Crystal, Space group, Theory, Mean Bader basin volume (La) [Å³], Mean Bader basin volume (Zr) [Å³], Mean Bader basin volume (Cu) [Å³]
La2ZrCu, Cmmm, r²SCAN, 32.8, 22.4, 22.1